DFT results

crystal; symmetry; system; functional; result
Ca2PtAl3; No. 166; Mg atom occupying a Ca lattice site (Mg_Ca), doped with 12.5% magnesium; r2SCAN meta-GGA; "lattice constant a 5.495 Å; lattice constant c 13.32 Å; mean distance from the doped site to its 16 nearest neighbours 3.223 Å; change in volume per atom -1.732 %"
Y4CoGa3; No. 25; -; r2SCAN meta-GGA; "lattice constant a 4.137 Å; lattice constant b 4.162 Å; lattice constant c 10.60 Å"
BaSbGaS4; No. 11; -; GGA-PBEsol; "lattice constant a 6.754 Å; lattice constant b 6.668 Å; lattice constant c 8.379 Å"
cubic Laves phase CaPd2; -; Na atom occupying a Ca lattice site (Na_Ca), doped with 12.5% sodium; r2SCAN meta-GGA; "lattice constant a 7.661 Å; mean distance from the doped site to its 16 nearest neighbours 3.197 Å; change in volume per atom -0.734 %"